Simulation summary

LiLuPtSn (space group F-43m) by r2SCAN+rVV10 → crystal density 11.55 g cm⁻³, formation energy with respect to competing phases -39 meV per atom, cohesive energy E$_c$ 4.94 eV per atom
Lu2In3P5 (space group Pm) by r2SCAN+rVV10 → net magnetic moment μ 0.00 μB per atom
Cd2TeS (space group I-42d) by r2SCAN+rVV10 → crystal density 5.42 g cm⁻³, formation energy with respect to competing phases 19 meV per atom, cohesive energy E$_c$ 2.69 eV per atom
Ta$_2$ReCo$_5$B$_2$ (space group Cmmm) by a learned potential, on a structure that the potential relaxed and DFT didn't → volume of the MLFF-optimized structure without DFT optimization 11.03 Å3/atom, energy of formation ΔE$_f$ from a machine-learned interatomic potential at the geometry optimized with that potential rather than DFT -0.292 eV per atom, machine-learned force field energy above the hull of competing phases (MLFF-optimised geometry, not optimised by DFT) 86 meV per atom
MoO$_3$ (space group P2/c), ISPIN = 1 by r2SCAN+rVV10 → formation energy from the elements -2.09 eV per atom [observed: MoO3 (orthorhombic MoO3 type, Pnma): formation enthalpy = -180.3 kcal/mol (298 K)]
SnGeSiS$_6$ (space group P1) by r2SCAN+rVV10 → calculated bandgap energy 1.59 eV
SrMo$_2$O$_5$ (space group Pmmm) by r²SCAN → atomic volume 14.5 Å3/atom
Ga3N2 (space group P-4m2) by r²SCAN → atomic volume 13.0 Å3/atom
CoZnB (space group C2/m) by r²SCAN → net magnetic moment μ 0.00 μB per atom
NiSnSb$_2$S$_6$ (space group P2$_1$) by r2SCAN+rVV10 → net magnetic moment μ 0.00 μB per atom
YTi4N5 (space group P3) by r²SCAN → formation energy from the elements -1.85 eV per atom
Zn11P6S2 (space group I-43m) by r2SCAN+rVV10 → calculated bandgap energy 1.03 eV